We ran r2SCAN meta-GGA on the neutral Pd self-interstitial in cubic PdSbF6 (space group Fm-3m) (32-atom supercell, elemental reference states) and found that its E_form is 2.84 eV.

We ran SevenNet-l3i5 (machine-learned potential) on a neutral S vacancy (site 6 of 6) in TaMoS3Te (space group Pm) (24-atom cell, from the pure elements) (remark: doubtful: it includes the strain energy of another functional's geometry) and found that its E_form is 2.55 eV.

When the neutral Pd self-interstitial in trigonal La2Pd6Sn (space group P-3) (27-atom supercell, elemental reference states) is calculated with r2SCAN meta-GGA, the E_form is 0.92 eV.

We ran BEEF-vdW on a neutral Sr vacancy (16-fold site) in tetragonal Sr2Pd5P2 (space group P4/mmm) (36-atom supercell, elemental reference states) (remark: doubtful: it includes the strain energy of another functional's geometry) and found that its E_form is 3.10 eV.